First-principles data

With r²SCAN, we obtain for Ni2PtIn (I4/mmm) a Ni 3d orbital occupancy per atom of 8.9, a Ni 3d-band center vs. E_F (occupied states) of -1.40 eV, a Pt 5d orbital occupancy per atom of 9.1, a Pt 5d-band center vs. E_F (occupied states) of -3.36 eV, an In 5s orbital occupancy per atom of 1.2 and an In 5s-band center vs. E_F (occupied states) of -6.81 eV.

With r²SCAN, we obtain for Zr5Ga (P4/mmm) a Zr 4d orbital occupancy per atom of 3.1, a Zr 4d-band center vs. E_F (occupied states) of -1.47 eV, a Ga 4s orbital occupancy per atom of 1.2, a Ga 4s-band center vs. E_F (occupied states) of -6.77 eV, a Ga 4p orbital occupancy per atom of 2.3 and a Ga 4p-band center vs. E_F (occupied states) of -2.65 eV.

With r2SCAN+rVV10, we obtain for W2MoTe2S4 (P-6m2) a W 5d orbital occupancy per atom of 4.9, a mean energy of the filled tungsten 5d states measured from the valence band edge of -4.58 eV, a Mo 4d orbital occupancy per atom of 5.5, a mean energy of the filled molybdenum 4d states measured from the valence band edge of -2.61 eV, a Te 5s orbital occupancy per atom of 1.8 and a mean energy of the filled tellurium 5s states measured from the valence band edge of -11.67 eV.

Calculations on MoPd2Au2 (P-3m1) with r²SCAN yield a Mo 4d orbital occupancy per atom of 5.1, a Mo 4d-band center vs. E_F (occupied states) of -2.71 eV, a Pd 4d orbital occupancy per atom of 9.2, a Pd 4d-band center vs. E_F (occupied states) of -3.05 eV, an Au 5d orbital occupancy per atom of 9.7 and an Au 5d-band center vs. E_F (occupied states) of -4.30 eV.

Calculations on C12H8N2O9P2VZn2 (P-1) with r2SCAN+rVV10 yield a N 2p orbital occupancy per atom of 3.3, a mean energy of the filled nitrogen 2p states measured from the valence band edge of -5.48 eV, a H 1s orbital occupancy per atom of 0.6, a mean energy of the filled hydrogen 1s states measured from the valence band edge of -6.78 eV, a Zn 3d orbital occupancy per atom of 9.9 and a mean energy of the filled zinc 3d states measured from the valence band edge of -5.90 eV.

Calculations on CaCuSi2 (Cmcm) with r²SCAN yield a Cu 3d orbital occupancy per atom of 9.7, a Cu 3d-band center vs. E_F (occupied states) of -4.04 eV, a Si 3p orbital occupancy per atom of 3.3 and a Si 3p-band center vs. E_F (occupied states) of -3.44 eV.

Calculations on Ba3Sn2 (P4_32_12) with r²SCAN yield a Ba 5p orbital occupancy per atom of 6.0, a mean energy of the filled barium 5p states measured from the valence band edge of -14.02 eV, a Sn 5s orbital occupancy per atom of 1.7, a mean energy of the filled tin 5s states measured from the valence band edge of -6.40 eV, a Sn 5p orbital occupancy per atom of 4.0 and a mean energy of the filled tin 5p states measured from the valence band edge of -1.06 eV.

With r2SCAN+rVV10, we obtain for La3IrS2 (I4/mmm) a S 3p orbital occupancy per atom of 4.6 and a S 3p-band center vs. E_F (occupied states) of -4.49 eV.

With r²SCAN, we obtain for Ni21Sn2P6 (Fm-3m) a Ni 3d orbital occupancy per atom of 8.9, a Ni 3d-band center vs. E_F (occupied states) of -2.22 eV, a Sn 5s orbital occupancy per atom of 1.5, a Sn 5s-band center vs. E_F (occupied states) of -8.55 eV, a Sn 5p orbital occupancy per atom of 3.0 and a Sn 5p-band center vs. E_F (occupied states) of -4.30 eV.

With r²SCAN, we obtain for RbNdW2O8 (C2/c) a Rb 4p orbital occupancy per atom of 6.0, a mean energy of the filled rubidium 4p states measured from the valence band edge of -8.17 eV, a Nd 5d orbital occupancy per atom of 1.1, a mean energy of the filled neodymium 5d states measured from the valence band edge of -2.51 eV, a W 5d orbital occupancy per atom of 3.1 and a mean energy of the filled tungsten 5d states measured from the valence band edge of -3.66 eV.

With r²SCAN, we obtain for niobium(V) oxide (P2_12_12_1) a Nb 4d orbital occupancy per atom of 2.5, a mean energy of the filled niobium 4d states measured from the valence band edge of -3.46 eV, an O 2p orbital occupancy per atom of 4.8 and a mean energy of the filled oxygen 2p states measured from the valence band edge of -2.15 eV.

With r2SCAN+rVV10, we obtain for Cd2BeBr6 (C2/c) a Cd 4d orbital occupancy per atom of 10, a mean energy of the filled cadmium 4d states measured from the valence band edge of -7.17 eV, a Br 4p orbital occupancy per atom of 5.5 and a mean energy of the filled bromine 4p states measured from the valence band edge of -1.50 eV.

With r²SCAN, we obtain for La2Ir12P7 (P-6) a La 5d orbital occupancy per atom of 2.4, a La 5d-band center vs. E_F (occupied states) of -3.99 eV, a La 4f orbital occupancy per atom of 0.3, a La 4f-band center vs. E_F (occupied states) of -2.61 eV, an Ir 5d orbital occupancy per atom of 7.9 and an Ir 5d-band center vs. E_F (occupied states) of -3.72 eV.

With r²SCAN, we obtain for Pd4CuIn (C2/m) an In 5p orbital occupancy per atom of 2.0 and an In 5p-band center vs. E_F (occupied states) of -3.72 eV.

With r²SCAN, we obtain for AuGeSi (Amm2) an Au 5d orbital occupancy per atom of 9.6, an Au 5d-band center vs. E_F (occupied states) of -5.32 eV, a Ge 4s orbital occupancy per atom of 1.4, a Ge 4s-band center vs. E_F (occupied states) of -9.30 eV, a Ge 4p orbital occupancy per atom of 2.9 and a Ge 4p-band center vs. E_F (occupied states) of -3.76 eV.

Calculations on LaAsO4 (I41/a) with r²SCAN yield an As 4p orbital occupancy per atom of 1.2, a mean energy of the filled arsenic 4p states measured from the valence band edge of -4.35 eV, an O 2p orbital occupancy per atom of 4.9 and a mean energy of the filled oxygen 2p states measured from the valence band edge of -1.95 eV.

Calculations on Tl2YBiS4 (P2/m) with r2SCAN+rVV10 yield a Tl 6s orbital occupancy per atom of 1.9, a mean energy of the filled thallium 6s states measured from the valence band edge of -4.52 eV, a Tl 6p orbital occupancy per atom of 0.9, an Y 4d orbital occupancy per atom of 1.7, a Bi 6s orbital occupancy per atom of 2.0 and a mean energy of the filled bismuth 6s states measured from the valence band edge of -10.15 eV.

With r²SCAN, we obtain for Fe3IrPt4 (Pmma) a Fe 3d orbital occupancy per atom of 6.5, a Fe 3d-band center vs. E_F (occupied states) of -3.41 eV, an Ir 5d orbital occupancy per atom of 8.0, an Ir 5d-band center vs. E_F (occupied states) of -3.34 eV, a Pt 5d orbital occupancy per atom of 9.0 and a Pt 5d-band center vs. E_F (occupied states) of -3.90 eV.

Calculations on VW5Al2 (P-4m2) with r²SCAN yield a V 3d orbital occupancy per atom of 3.9, a V 3d-band center vs. E_F (occupied states) of -1.85 eV, a W 5d orbital occupancy per atom of 5.1, a W 5d-band center vs. E_F (occupied states) of -2.77 eV, an Al 3p orbital occupancy per atom of 2.4 and an Al 3p-band center vs. E_F (occupied states) of -3.55 eV.

Calculations on C9H9Cl2NO (P-1) with r2SCAN+rVV10 yield a N 2p orbital occupancy per atom of 3.2, a mean energy of the filled nitrogen 2p states measured from the valence band edge of -5.16 eV, a Cl 3p orbital occupancy per atom of 5.0 and a mean energy of the filled chlorine 3p states measured from the valence band edge of -2.95 eV.

With r²SCAN, we obtain for RbTi2SbO6 (C2/c) a Rb 4p orbital occupancy per atom of 5.9, a mean energy of the filled rubidium 4p states measured from the valence band edge of -9.08 eV, a Ti 3d orbital occupancy per atom of 2.1, a mean energy of the filled titanium 3d states measured from the valence band edge of -3.17 eV, a Sb 5s orbital occupancy per atom of 1.5 and a mean energy of the filled antimony 5s states measured from the valence band edge of -5.52 eV.

With r²SCAN, we obtain for La3RhGa3 (C2/m) a La 5d orbital occupancy per atom of 2.1, a La 5d-band center vs. E_F (occupied states) of -1.77 eV, a La 4f orbital occupancy per atom of 0.2, a La 4f-band center vs. E_F (occupied states) of -1.24 eV, a Rh 4d orbital occupancy per atom of 8.3 and a Rh 4d-band center vs. E_F (occupied states) of -2.43 eV.

With r2SCAN+U, we obtain for strontium nickel molybdate (I4/m) a Ni 3d orbital occupancy per atom of 8.2, a mean energy of the filled nickel 3d states measured from the valence band edge of -2.45 eV, a Mo 4d orbital occupancy per atom of 3.3, a mean energy of the filled molybdenum 4d states measured from the valence band edge of -4.48 eV, an O 2p orbital occupancy per atom of 5.1 and a mean energy of the filled oxygen 2p states measured from the valence band edge of -2.40 eV.

Calculations on Mo3Cr2MnB4 (Amm2) with r²SCAN yield a B 2p orbital occupancy per atom of 2.5 and a B 2p-band center vs. E_F (occupied states) of -4.62 eV.

Calculations on NbVMo (Imma) with r²SCAN yield a Nb 4d orbital occupancy per atom of 4.1, a Nb 4d-band center vs. E_F (occupied states) of -1.95 eV, a V 3d orbital occupancy per atom of 3.9, a V 3d-band center vs. E_F (occupied states) of -1.70 eV, a Mo 4d orbital occupancy per atom of 5.3 and a Mo 4d-band center vs. E_F (occupied states) of -2.50 eV.

Calculations on AgPb2IBr4 (C2/m) with r2SCAN+rVV10 yield an Ag 4d orbital occupancy per atom of 9.9, a mean energy of the filled silver 4d states measured from the valence band edge of -2.14 eV, a Pb 6s orbital occupancy per atom of 2.0, a mean energy of the filled lead 6s states measured from the valence band edge of -7.00 eV, a Pb 6p orbital occupancy per atom of 1.4 and an I 5p orbital occupancy per atom of 5.3.

Calculations on AgAu2In2 (Pmmn) with r²SCAN yield an Ag 4d orbital occupancy per atom of 9.8, an Ag 4d-band center vs. E_F (occupied states) of -4.59 eV, an Au 5d orbital occupancy per atom of 9.6, an Au 5d-band center vs. E_F (occupied states) of -4.94 eV, an In 5s orbital occupancy per atom of 1.3 and an In 5s-band center vs. E_F (occupied states) of -5.67 eV.

Calculations on Zr3RuS6 (R-3) with r²SCAN yield a Zr 4d orbital occupancy per atom of 2.8, a Ru 4d orbital occupancy per atom of 7.1, a Ru 4d-band center vs. E_F (occupied states) of -2.64 eV, a S 3p orbital occupancy per atom of 4.5 and a S 3p-band center vs. E_F (occupied states) of -4.29 eV.

With r²SCAN, we obtain for hafnium titanate (I4_1/a) a Hf 5d orbital occupancy per atom of 1.6, a mean energy of the filled hafnium 5d states measured from the valence band edge of -3.53 eV, a Ti 3d orbital occupancy per atom of 2.0, a mean energy of the filled titanium 3d states measured from the valence band edge of -3.07 eV, an O 2p orbital occupancy per atom of 4.9 and a mean energy of the filled oxygen 2p states measured from the valence band edge of -2.46 eV.

With r2SCAN+rVV10, we obtain for RbMgAuSe2 (Cmme) a Rb 4p orbital occupancy per atom of 6.0, a mean energy of the filled rubidium 4p states measured from the valence band edge of -10.93 eV, an Au 5d orbital occupancy per atom of 9.6, a mean energy of the filled gold 5d states measured from the valence band edge of -3.03 eV, a Se 4p orbital occupancy per atom of 5.1 and a mean energy of the filled selenium 4p states measured from the valence band edge of -2.09 eV.

Calculations on Y4Rh9Ga5 (R-3m) with r²SCAN yield a Ga 4p orbital occupancy per atom of 2.1 and a Ga 4p-band center vs. E_F (occupied states) of -3.34 eV.

With r²SCAN, we obtain for Y4GeN3 (P6_3/mmc) an Y 4d orbital occupancy per atom of 1.6, an Y 4d-band center vs. E_F (occupied states) of -3.16 eV, a Ge 4s orbital occupancy per atom of 1.5, a Ge 4s-band center vs. E_F (occupied states) of -8.14 eV, a Ge 4p orbital occupancy per atom of 2.8 and a Ge 4p-band center vs. E_F (occupied states) of -2.01 eV.